| formula | symmetry | system | theory | EA [eV] |
|---|---|---|---|---|
| Cs3F2Cl (10-10) surface | P-3m1 | 15.2 Å film | HSE06 | 1.03 |
| Ca2CdO3 | Immm | (001) surface, 20.0 Å film | HISS | 1.28 |
| CdZn3S4 | R3m | (11-20) surface, 9.6 Å film | r2SCAN | 3.67 |
| InSbS4 | P2/m | sheet, 2 layers | rev-vdW-DF2 | 6.27 |
| magnesium lead tin sulfide (MgPb2Sn2S5) | R3m | (11-20) slab, 4.0 Å film | PBEsol | 3.06 |
| antifluorite Rb2O | Fm-3m | (110) surface, 4.7 Å film | LDA | 0.47 |
| tin hafnium fluoride (Sn2HfF8) | - | sheet | HISS | 1.26 |
| 14H-PbI2 | P3m1 | sheet, 2 layers | HISS | 3.71 |
| cadmium mercury telluride (CdHgTe2) | Pnma | (001) slab, 6.0 Å film | HSE06 | 3.78 |
| CsI2Br | Pnma | (001) surface, 4.8 Å film | TASK | 3.61 |
| CoTeI | P2_1/m | sheet, 2 layers | r2SCAN+rVV10 | 4.30 |
| Hf2Zr2S7Se | Cm | sheet, 2 layers | HSE06+D3(BJ) | 5.04 |
| LiPoO2Br (001) surface | P2_1/m | 14.4 Å film | r2SCAN | 3.91 |
| rhodium niobium oxide (RhNbO4) | - | (001) film, about 13 Å thick (on the ordered crystal's own axes), with S for the outermost O | PBEsol | 5.63 |
| Ga2AlN2As (100) surface | Imm2 | 3.4 Å film | HSE06 | 3.38 |
| α-UO3 (10-10) surface | P-3m1 | 19.5 Å film | HISS+SOC | 5.62 |